| formula | system | functional | remark | reaction energy (from the separated reactants to the adsorbed products, with the surface annealed) [eV] |
|---|---|---|---|---|
| amorphous HfO2 surface with 6.7 F atoms per nm² | reaction MoO2Cl2 → MoO2Cl* + Cl* (with one of the surface's O pulled off it and onto the Mo in the product's settled form), simulation cell cross-section 1.19 nm² | rev-vdW-DF2//r2SCAN+rVV10 | not checked against measurements; one patch of a glass that a learned potential made; the slab has a lower form | -1.56 |